First-principles data

Task: estimate the HSE12s result for LiCu$_{3}$ (space group Pm$\bar{3}$m).
Answer: modulus of rigidity (Hill average) 31.72 GPa, VRH-averaged elastic modulus E 83.41 GPa, C$_{11}$ 97.40 GPa, C$_{12}$ 63.74 GPa, C$_{44}$ 48.43 GPa and Voigt-Reuss-Hill Poisson ratio ν$_{VRH}$ 0.315

Task: estimate the LDA result for ScFeC$_{2}$ (space group Amm2) (under biaxial strain of -0.8% in the (001) plane).
Answer: electronic density of states near the Fermi level (within about 0.2 eV) 0.619 states/eV per atom, average electron speed at the Fermi level 2.310 10⁵ m/s, degree of spin polarisation around E$_{F}$ -17.56 %, maximum spin magnetic moment on a single atom 0.544 μB, orbital contribution to the magnetic moment of the most magnetic element 0.017 μB and elastic strain energy 1.277 meV/atom